polar orthorhombic ZrO2 (space group Pca2_1) with 12.5% of the cations replaced by Al and 12.5% by Ta, stress-free, Zr24Al4Ta4O64 SQS supercell, one configuration by HSE06 on r2SCAN+rVV10 geometries (remark: not checked against measurements) → calculated VBM–CBM gap (counting any defect levels) 5.20 eV
N substituting for the Ge atom at a dangling-bond site (three Ge back bonds) near the Al2O3/Ge(001) interface, at a depth of 0.3 Å in Ge, measured from interface 1 between its upper (001) face and Al2O3 by TASK (remark: one site in one model; shallow levels aren't counted) → equilibrium charge state at EF = E_VBM of Ge 0.00 e, stable charge state at the Ge CBM -1 e